1. Li2In2GeSe6 (Cc), (110) surface: r2SCAN+rVV10 surface energy 0.4 J/m2
2. (110) ZrNb2Al4 surface (#139): r2SCAN meta-GGA surface energy 2.1 J/m2
3. (001) ZrNiBC surface (#129), without spin polarization: r2SCAN meta-GGA surface energy 2.1 J/m2
4. Sb3Te2S2 (C2/m), (20-1) surface: r2SCAN+rVV10 (remark: perhaps lowered by a distortion) surface energy 0.2 J/m2
5. (100) K2SnSe3 surface (#2): r2SCAN+rVV10 surface energy 0.2 J/m2
6. (01-12) ordered GeTe0.875Se0.125 surface (#160): r2SCAN+D4 surface energy 0.4 J/m2
7. (321) Hf2Ge surface (#140): r2SCAN+rVV10 surface energy 2.5 J/m2
8. Na7Al2Sb5 (P21/m), (010) surface: r2SCAN+rVV10 surface energy 0.5 J/m2
9. (310) Ir4Al13 surface (#12): r2SCAN meta-GGA surface energy 1.4 J/m2
10. (100) CoGa2 surface (#123): r2SCAN meta-GGA surface energy 1.2 J/m2
11. NiCuAl (Cmcm), (010) surface, no spin: r2SCAN meta-GGA surface energy 1.9 J/m2
12. (210) Ruddlesden-Popper Ba2ZrS4 surface: r2SCAN+rVV10 surface energy 0.7 J/m2
13. Rh16W7O42(SO6) (#69), (100) face: r2SCAN meta-GGA surface energy 1.3 J/m2
14. (10-17) CaHf(BO3)2 surface (#148): DFT-LDA surface energy 1.0 J/m2
15. Rb2Cd2O3 (P21/c), (011) surface: r2SCAN meta-GGA surface energy 0.5 J/m2
16. (01-11) 1T-MoS2 surface: rev-vdW-DF2 (remark: perhaps lowered by a distortion) surface energy 0.3 J/m2
17. (110) chalcopyrite LiInSe2 surface: r2SCAN+rVV10 surface energy 0.6 J/m2
18. YRuO3 (Pnma), (010) surface: r2SCAN meta-GGA (remark: may be polar) surface energy 1.7 J/m2
19. (0001) Mo2Ga2C surface (#194): r2SCAN meta-GGA surface energy 1.9 J/m2
20. (102) CaPdIn5 surface (#123): r2SCAN meta-GGA surface energy 0.7 J/m2
21. (123) ordered BeGe0.5Si0.5P2 surface (#82): r2SCAN meta-GGA (remark: may be polar) surface energy 1.3 J/m2
22. (103) TaMoN2 surface (#59): r2SCAN meta-GGA surface energy 1.8 J/m2
23. (0001) Fe3Al2 surface (#166): r2SCAN meta-GGA surface energy 1.7 J/m2
24. (110) Ni3In2O8 surface (#12): r2SCAN meta-GGA surface energy 1.1 J/m2